Within r2SCAN meta-GGA, a neutral platinum self-interstitial in trigonal Bi₂PtSc₆ (space group P31m, no. 157) (27-atom cell) is found to have a largest host-atom relaxation distance of 0.509 angstrom.
Within r2SCAN meta-GGA, a neutral N interstitial in TiVGe (space group I4/mmm) (30-atom cell) is found to have a largest host-atom relaxation distance of 0.162 angstrom.
Within r2SCAN meta-GGA, a neutral yttrium self-interstitial in trigonal In₃NiY₃Si₂ (space group P31m, no. 157) (27-atom cell) is found to have a largest host-atom relaxation distance of 2.913 angstrom.
Neutral hydrogen at an interstitial site in hexagonal PdPtLa₂P₂ (space group P6̄m2, no. 187) (24-atom cell) was studied in r2SCAN meta-GGA, where its largest host-atom relaxation distance equals 0.114 angstrom.
A neutral Ba interstitial in Ba2Pd6AlB (space group C2/m) (30-atom cell) was studied in DFT (PBEsol), where its largest host-atom relaxation distance equals 2.335 angstrom.
Neutral copper at an interstitial site in monoclinic VKS₂O₈ (space group C2/m, no. 12) (36-atom cell) was studied in r2SCAN meta-GGA, where its largest host-atom relaxation distance equals 0.561 angstrom.
Within r2SCAN+D3(BJ), a neutral Al vacancy (4-fold site) in Al2NP (space group R3m) (52-atom cell) is found to have a largest host-atom relaxation distance of 0.648 angstrom.
Within r2SCAN meta-GGA, a neutral C interstitial in VCuGa2 (space group P4/mmm) (32-atom cell) is found to have a largest host-atom relaxation distance of 0.204 angstrom.